Calculations on orthorhombic Al3 Cu2 Mn2 [Cmmm] with DFT-r2SCAN yield a magnitude of e²qQ/h at the Cu site of 13.0 MHz and a highest ν_NQR(Cu) of 6.52 MHz.